## Sr2GeO4 [I4/mmm]
r2SCAN results
largest phonon frequency in the Brillouin zone: 756 cm^-1
frequency of the uppermost LO branch as q → 0: 682 cm^-1
average phonon frequency: 315 cm^-1
Debye temperature from the mean phonon frequency: 604 K
largest frequency gap in the phonon band structure: 0 cm^-1
E_ZPE: 58.5 meV per atom

## GeSiO4 [I-4]
r2SCAN results
largest phonon frequency in the Brillouin zone: 1116 cm^-1
frequency of the uppermost LO branch as q → 0: 1115 cm^-1
average phonon frequency: 499 cm^-1
Debye temperature from the mean phonon frequency: 957 K
largest frequency gap in the phonon band structure: 271 cm^-1
E_ZPE: 92.8 meV per atom

## Bi2ZnFeO6 [R3]
r²SCAN+U results
remark: may be too low, without LO-TO splitting
largest phonon frequency in the Brillouin zone: 593 cm^-1

## SrTi(PO4)2 [C2/c]
r2SCAN results
largest phonon frequency in the Brillouin zone: 1195 cm^-1
frequency of the uppermost LO branch as q → 0: 1194 cm^-1
average phonon frequency: 482 cm^-1
Debye temperature from the mean phonon frequency: 924 K
largest frequency gap in the phonon band structure: 235 cm^-1
E_ZPE: 89.6 meV per atom